Computed values

## tetragonal GaAl7Cd6Pt2Sr4 (I-42m, tetragonal)
DFT-r2SCAN results
formation energy: -0.40 eV per atom

## Ga4AlP3Sb2 (Cm)
r2SCAN+SOC results
remark: doubtful: it includes the strain energy of another functional's geometry
formation energy: -0.39 eV per atom

## monoclinic Sc3YTe8 (C2, monoclinic)
DFT-PBEsol results
formation energy: -1.07 eV per atom

## ZrCr6Ge6 (P6/mmm)
PET-OMat-S (machine-learned potential) results
formation energy: -0.20 eV per atom

## monoclinic Al6N2P3As (Cm, monoclinic)
DFT-r2SCAN results
formation energy: -0.79 eV per atom

## MgBeCdSe3 (Cc)
SCAN results
remark: doubtful: it includes the strain energy of another functional's geometry
formation energy: -0.99 eV per atom

## KMnSb (P4/nmm)
DFT-PBEsol results
remark: not the ground state
formation energy: -0.05 eV per atom

## hexagonal LuFrS2 (P63/mmc, hexagonal)
r2SCAN+SOC results
remark: doubtful: it includes the strain energy of another functional's geometry
formation energy: -2.06 eV per atom

## tetragonal Ru5V4Zr (P4/mmm, tetragonal)
optB88-vdW results
remark: doubtful: it includes the strain energy of another functional's geometry
formation energy: -0.32 eV per atom

## Zr3Ir (I-42m)
PET-MAD-S 1.6 (machine-learned potential) results
formation energy: -0.59 eV per atom

## triclinic CaSrAs2P4 (P1, triclinic)
DFT-PBEsol results
formation energy: -0.60 eV per atom

## Al3GaS4Se2 (Cm)
r2SCAN-L results
formation energy: -1.04 eV per atom